compound & case & method & remark & lower bound of log10 of the TiN(100)-to-SiO$_2$ uptake-rate ratio at 250 °C & upper limit of the common logarithm of the ratio of the uptake rate on the (100) surface of TiN to that on SiO$_2$ at 250 °C \\
\hline
bare TiN(100) vs. a-SiO$_2$, σ(OH) = 4.1 nm⁻² & initial uptake of tricarbonyl(trimethylenemethane)ruthenium after the inhibitor CF3COOH (100 Pa; a full layer wherever it stays), partial pressure of the precursor: 10 Pa & transition-state theory on r2SCAN+rVV10 (no better than guessing on published processes) & this method missed its lab check on sticking probabilities; first steps on ideal surfaces, not a film's selectivity; one patch of a glass that a learned potential made; the limits are for a further step that takes 1 s or no time; the reference surface relaxed to a lower form; the slab has a lower form; this approach missed its lab check on selectivity; uptake on TiN(100) may be too low & -51.2 & -49.7 \\